| compound | symmetry | system | method | remark | result |
|---|---|---|---|---|---|
| InGa3S2Se4 | Cm | - | GGA-PBEsol | - | calculated band gap 1.45 eV |
| CaSi2 | P6/mmm, #191 | keeping the BaSi2 lattice | M06-SX | doubtful | mean Fermi velocity 10.24 10⁵ m/s |
| BClBrI | P21/m, #11 | pressure: 1 GPa | HSE06+D3 | - | longest distance from B to its first shell of neighbours 2.105 Å; change in volume -15.29 % |
| Ba2YAgO4 | P4/mmm, #123 | - | r²SCAN | - | electron effective mass 1.21 electron masses |
| AlSiTe3 | P-31m | on the lattice of InSiTe3 | r2SCAN+rVV10 | - | lowest optical phonon at the zone centre (negative if imaginary) 64.32 cm⁻¹ |
| HfTi2C2N | P3m1, #156 | - | GGA-PBEsol | - | volume 10.5 Å³ per atom |
| Cd2HgS2Te | P3m1 | - | HSE | - | formation energy -0.52 eV per atom |
| HfSiGe2O8 | Cmm2, #35 | - | r²SCAN | - | electron effective mass 0.36 electron masses |